Computed values

| Formula | Space group | Case | Theory | Strong-absorption onset (α = 10 μm⁻¹) [eV] | Reflectance (589 nm) [%] | n at 589 nm | k at 589 nm | n at 193 nm | k at 193 nm | lab value |
|---|---|---|---|---|---|---|---|---|---|---|
| SbN9 | R-3 | at 0.5 GPa | HSE12s | 4.594 | 14.02 | 2.197 | 0.000 | 2.055 | 1.244 | - |
| Al2Ga4N5P | Cm | - | DFT (r2SCAN) | 3.759 | 20.01 | 2.618 | 0.044 | 2.809 | 1.529 | - |
| CaSr2Cl6 | C2/m | - | hybrid DFT (HSE06) | 7.214 | 6.890 | 1.712 | 0.000 | 2.064 | 0.016 | - |
| AlGaNP | Pmn2_1 | - | r2SCAN+D3(BJ) | 2.692 | 25.79 | 3.056 | 0.147 | 2.415 | 2.204 | - |
| ordered Mg0.75Cd0.25S | P-43m | - | DFT (r2SCAN) | 4.313 | 13.76 | 2.179 | 0.000 | 2.784 | 1.374 | - |
| AcLi2NaP2 | P-3m1 | +0.8% uniaxial strain along [0001] | hybrid DFT (HSE06) | 2.192 | 31.67 | 3.534 | 0.360 | 2.117 | 2.424 | - |
| AuC6F5 | Cmcm | - | r2SCAN+D3(BJ) | 2.695 | 14.21 | 2.210 | 0.000 | 1.183 | 0.503 | - |
| Zn7PbS7Se | P3m1 | - | B3PW91 | 3.412 | 19.76 | 2.600 | 0.021 | 2.709 | 1.249 | - |
| Cu3LiNa2C6 | R32 | on the lattice of Na2LiAu3C6 | DFT (r2SCAN) | 2.287 | 19.71 | 2.593 | 0.097 | 1.570 | 0.588 | - |
| KCsSF6 | P312 | on the lattice of CsKSeF6 | hybrid DFT (HSE06) | 5.321 | 3.874 | 1.490 | 0.000 | 0.927 | 0.007 | - |
| Kr (krypton) | Fm-3m | - | BEEF-vdW | 7.700 | 3.177 | 1.434 | 0.000 | 1.588 | 0.000 | Kr (solid, Fm-3m): refractive index = 1.367 (at 589 nm, 67 K) |
| CdKRbO2 | I4mm | +3% biaxial strain in the (001) plane | DFT (r2SCAN) | 3.221 | 10.81 | 1.980 | 0.002 | 1.359 | 0.557 | - |
| Cd5Mg2S5Se2 | Cm | - | TASK | 4.082 | 13.40 | 2.155 | 0.000 | 2.452 | 0.959 | - |
| PtHfCa4O8 | P2/m | -1.5% biaxial strain in the (010) plane | DFT (PBEsol) | 3.388 | 16.74 | 2.385 | 0.021 | 2.209 | 1.095 | - |
| ZrSeTe | I2_12_12_1 | - | DFT (PBEsol) | 1.550 | 38.05 | 3.756 | 1.278 | 1.482 | 1.250 | - |
| YScO3 | Pnma | -2% uniaxial strain along [001] | hybrid DFT (HSE06) | 6.668 | 11.23 | 2.008 | 0.000 | 2.667 | 0.012 | - |